DFT results

## amorphous InGaZnO4, O atom (bonded to 1 In and 2 Ga; 3.14 Å from the defect) at an O vacancy holding one H (charge -1; as H on metal; the missing O was bonded to 2 In and 2 Zn; nearest metals In at 2.0 Å, Zn at 2.0 Å, In at 2.5 Å, Zn at 2.8 Å and Ga at 3.6 Å)
r²SCAN results
remark: such values missed their lab check; a learned potential made the glass; it may ionize in a larger cell; metals trap two of the electrons, and in HSE06 such forms are almost never as stable as charge +1
quadrupole coupling C_Q of ¹⁷O: 4.54 MHz
field-gradient asymmetry η: 0.60